crystal, functional, remark, "reaction energy relative to isolated adsorbed species, without coadsorbate interactions [eV]"
surface reaction CHCHCHCHC(C)O(ads) + O(ads) → CCHCHCHC(C)O(ads) + OH(ads) on Ir(211), RPBE//rev-vdW-DF2, not checked against measurements, 0.24
CH₂CHCH₂O* dissociation to CH₂CHCH₂* + O* at the (111) surface of rhodium, RPBE//rev-vdW-DF2, not checked against measurements, -0.71